Simulation summary

With HSE06 on r2SCAN geometries, we obtain for MgZnO2 (Pmc21) with H on 3.12% of the O sites (1.3×10²¹ cm⁻³) (ordered alloy, periodic array of neutral dopants, site beside 2 Mg and 2 Zn, at the undoped r2SCAN lattice, site symmetry m, no spin-orbit coupling) (remark: this method missed its lab check; another form is close in energy, and other methods may prefer it; the Fermi level is uncertain) a Fermi level relative to the valence band maximum of 4.769 eV and a blue shift of the absorption edge of 0.940 eV.

With ωB97M-V/SMD//B3LYP-D4, we obtain for Si-Br hydrolysis of Si(SiH3)3-Br by H2O (halogen-etched Si cluster model, aqueous) (no further explicit waters, etchant at 1 mol/L, direct path with no adduct) (remark: this method missed its lab check; no saddle was found, so a constrained structure stands in for it) a ΔG_TS vs. isolated reactants (Si–O formation + Si–Br scission, T = 25 °C) of 103.3 kJ mol⁻¹.

Calculations on W adatom on WSi2(110) (C11b, Si/W-terminated) (bulk-truncated surface) with r2SCAN + transition-state theory with r2SCAN vibrations (remark: this method missed its lab check on pure metals' adatoms; its lowest form is W on Si's site plus Si adatom; uses lower magnetic states in which it wasn't relaxed; this ideal face wouldn't be stable in equilibrium; may not be converged with the cell's size) yield a log10 [δ_sD_s (cm³/s)] across [-110], 100 °C, stoichiometric compound of -65.1, a log10 [δ_sD_s (cm³/s)] across [-110], 300 °C, stoichiometric compound of -45.8 and a log10 [δ_sD_s (cm³/s)] across [-110], 400 °C, stoichiometric compound of -40.4.

With DFT-HSE06, we obtain for the point defect Au_Si in zinc blende SiC (3C polytype, charge +2, spin 1/2, about C3v symmetry, nucleus: C with 4 Si at 1.87 to 1.89 Å, 2.93 Å from the atom with the most spin, mean of 3 alike) a carbon-13 contact hyperfine coupling of 10.9 MHz, an anisotropic ¹³C HFC A_aniso (A∥ = A_iso + 2A_aniso) of 4.15 MHz, an atomic spin population (Voronoi partitioning) of 0.037 electrons, a N_s↑ − N_s↓ in the atom's PAW sphere of 0.002 electrons and an integrated p spin density inside the atomic PAW sphere of 0.022 electrons.

Calculations on the CH3 adsorbate on the Si termination of TiSi2(111) (C54 structure) with an existing iodine adlayer of 5.9 atoms nm⁻² (simulation cell of 1.36 nm² in the surface plane) with rev-vdW-DF2 (remark: this method missed its lab check on clean surfaces; the layer has a lower arrangement that the search missed) yield a ΔE_ads (negative for stable adsorption) of -2.04 eV and a ΔE_ads relative to the clean surface (positive = weaker adsorption) of 0.13 eV.

Calculations on the V_Ge–Sb_Ge pair in diamond-cubic Ge (most favourable atomic arrangement for each defect charge) with DFT-HSE06 (remark: the spin is unsure) yield a CTL (0/-1) referenced to the valence band edge, cell volume changed hydrostatically by -1.5% of 0.185 eV, a CTL (0/-1) referenced to the valence band edge, cell volume changed hydrostatically by +1.5% of 0.179 eV, a (0/-1) transition level above the valence band maximum under -2% biaxial (001) in-plane strain, for the lowest-energy orientation of 0.228 eV, a (0/-1) transition level above the valence band maximum under +2% biaxial (001) in-plane strain, for the lowest-energy orientation of 0.057 eV, a CTL (0/-1) from the valence band edge at -1% strain, [110] uniaxial loading, most favourable orientation of 0.201 eV and a CTL (0/-1) from the valence band edge at +1% strain, [110] uniaxial loading, most favourable orientation of 0.147 eV.

With harmonic transition-state theory on rev-vdW-DF2, we obtain for AlI3* → AlI2* + I* on the Al-terminated Al3Ta(110) surface with 8.6 CH3O/nm² preadsorbed (simulation cell of 1.4 nm² in the surface plane) (remark: this method missed its lab check on clean surfaces' barriers; an adsorbed state may be short-lived; the layer has a lower arrangement that the search missed; the surface itself rearranges; only an estimate, as no saddle converged; may be too fast, as any rise to the separated fragments isn't counted) a log10 of the forward rate coefficient in s⁻¹ at 200 °C of 3.8, a log10 of the forward rate coefficient in s⁻¹ at 300 °C of 5.3 and a log10 of the forward rate coefficient in s⁻¹ at 400 °C of 6.4.

With LAK on r2SCAN geometries, we obtain for Si3Ge (space group P-4m2) in which Sn replaces 0.521% of the Si atoms (1.9×10²⁰ cm⁻³) (ordered alloy, periodic neutral dopants, site beside 2 Si and 2 Ge, undoped r2SCAN lattice, site symmetry mm2, no SOC) (remark: not checked against measurements; another form is close in energy, and other methods may prefer it) a free-carrier-to-dopant ratio n_free/N_dop (carriers in host bands) of 0.00.